Calculated properties

Q: What does r²SCAN-L give for tetragonal Sr3Al2O6 in I4/mmm (element: Al)?
A: The change of ²⁷Al's mean shielding with volume is 0.47 ppm per % and the largest span of ²⁷Al's shielding is 65 ppm.